DFT results

RPBE//rev-vdW-DF2 run on reaction Mo((CH3)3CN)2Cl2* → Mo((CH3)3CN)2Cl* + Cl* on Mo(110) precovered with 2.3 (CH3)3CN per nm², slab area 1.75 × 10⁻¹⁴ cm² per cell (remark: the saddle has no imaginary mode on a rigid slab; the top lies below the separated reactants or products) finished: energy of the transition state relative to the gas-phase reactant = 1.60 eV